Task: estimate the r²SCAN result for Fe3IrPd12 [P4/mmm].
Answer: plasma frequency ω$_{p}$ 4.80 eV, Fermi velocity v$_{F}$ (rms) 4.31 ×10⁵ m/s, ρλ 12.5 ×10⁻¹⁶ Ω m², minimum unscreened plasma frequency 4.42 eV, maximum plasma frequency 4.98 eV and ρλ along the most favorable axis 11.4 ×10⁻¹⁶ Ω m²

Q: What does r²SCAN give for Ba$_{2}$EuUO$_{6}$ [P2$_{1}$/c, No. 14]?
A: The plasma frequency ω$_{p}$ is 0.19 eV, the Fermi velocity v$_{F}$ (rms) is 0.12 ×10⁵ m/s, the ρλ is 203 ×10⁻¹⁶ Ω m², the minimum unscreened plasma frequency is 0.11 eV, the maximum plasma frequency is 0.22 eV and the ρλ along the most favorable axis is 157 ×10⁻¹⁶ Ω m².